formula & case & functional & remark & result \\
\hline
atomic Cl adsorbed on bare TiN(100) & coverage 0.86 per nm² & RPA@PBEsol//r2SCAN+rVV10 & not checked against measurements & E_ads (negative for stable adsorption) -3.57 eV \\
adjacent Se vacancies in the same plane of free-standing monolayer 1T-PtSe2 & - & rev-vdW-DF2 & such values missed their lab check & (-/2-) charge transition level above the VBM 2.09 eV; (-/2-) charge transition level below the CBM -0.79 eV; ε(-1/-2) vs. vacuum -3.77 eV \\
a-HfO2 with an OH site density of 6.7 sites/nm² & reaction O-H* + HfCp2Cl2 → O-Hf(C5H5)2Cl* + HCl (HfCp2Cl2 = dichlorobis(cyclopentadienyl)hafnium) at a full inhibitor layer of (dimethylamino)trimethylsilane (bound by SiMe3(NMe2) + H* → SiC3H9* + C2H7N; 2.5 per nm²), less one molecule per cell,, 1.19 nm² cell, gas at 10 Pa & transition-state theory on ωB97M-V//r2SCAN+rVV10 & not checked against measurements; from a constrained structure, not a true saddle; one patch of a glass that a learned potential made; with estimated vibrations & log10 of the net rate per site in s⁻¹ at 150 °C, ignoring competing reactions -4.0; log10 of the net rate per site in s⁻¹ at 250 °C, ignoring competing reactions -3.1; log10 of the net rate per site in s⁻¹ at 350 °C, ignoring competing reactions -2.6 \\
a-InGaZnO (In:Ga:Zn = 1:3:2) & Ga atom (bonded to 5 O at 1.83 to 2.08 Å), defect-free, quenched sample 3 & r2SCAN with semicore states & such values missed their lab check; a learned potential made the glass & NQCC C_Q for Ga-71 -26.5 MHz \\
reaction Ru(CH2CHCHCH2)(PhEt)* + O* → Ru(CH2CHCHCH)(PhEt)* + OH* on Ru(10-15) & PhEt: ethylbenzene & RPBE//rev-vdW-DF2 & a lower path, on which other bonds change too, may exist; a much lower path may exist; further bonds break past the saddle & activation energy E_a (reference: reactants adsorbed separately) 2.58 eV \\
H-covered Si(110) & reaction SiCl4(g) + H* → SiCl3* + HCl(g) (exchange with a surface group; the two bonds swap partners) at a surface Si atom, 1.25 nm² cell & rev-vdW-DF2//r2SCAN+rVV10 & not checked against measurements & pre-reaction adsorption energy, negative when bound -0.30 eV; energy of the separated products relative to the separated reactants 0.64 eV; energy of the adsorbed products relative to the separated reactants, before desorption 0.44 eV; desorption energy of the gaseous product 0.20 eV \\
additional Ru atom in BPSG containing three B and two P atoms for every 14 Si atoms & charge 0, mean over cells' lowest sites & r2SCAN & the glass is a bond-switching model & QTAIM charge of Ru 0.52 e; total spin moment M_tot 2 μB \\
amorphous InGaZnO4 (cooled at 3 K/ps) & O atom (bonded to 1 In and 2 Ga; 2.78 Å from the defect) at an O vacancy holding one H (charge -1; as H on metal; the missing O was bonded to 1 Ga and 2 Zn; nearest metals Ga at 1.8 Å, Zn at 2.0 Å, Zn at 2.7 Å, Ga at 3.0 Å and Ga at 3.3 Å) & LAK on r2SCAN geometries & such values missed their lab check; a learned potential made the glass; metals trap two of the electrons, and in HSE06 such forms are almost never as stable as charge +1; includes a lasting rearrangement of the glass & ¹⁷O quadrupole coupling constant (C_Q) 4.31 MHz \\
clean copper (110) surface & (dimethylamino)trimethylsilane adsorbed, 1.08 nm² cell & r2SCAN+rVV10 & - & nearest-neighbor distance from the molecule's N to surface Cu 2.16 angstrom; maximum relative elongation of the molecule's Si–N bonds on adsorption 4 %; q_Bader of the adsorbed molecule 0.00 e \\
CH3C adsorbed on the Mo (110) facet & - & r2SCAN+rVV10//rev-vdW-DF2 & the same calculation in rev-vdW-DF2 missed its lab check & E_form using CH4 gas and H2 gas as references 0.79 eV \\
Mo/N-terminated β-Mo2N(001) with adsorbed CH3F & - & optB88-vdW//rev-vdW-DF2 & the same calculation in rev-vdW-DF2 missed its lab check & adsorption energy (negative values indicate binding) -0.54 eV; formation energy E_f with respect to gaseous CH4, HF and H2 0.54 eV \\
free-standing (110) slab of monoclinic (P21/c) Hf0.5Zr0.5O2 with 8 cation layers & Hf and Zr in alternate planes, at +1.5% biaxial strain, bare & r2SCAN+rVV10 & not checked against measurements & average metal–oxygen bond distance for O bonded to 2 cations on the side with the lower vacuum level 1.99 angstrom; mean net Bader charge of O with 2 nearest-neighbor cations at the face with the lower E_vac -1.24 e; average metal–oxygen bond distance for O bonded to 3 cations on the side with the lower vacuum level 2.12 angstrom; mean net Bader charge of O with 3 nearest-neighbor cations at the face with the lower E_vac -1.32 e \\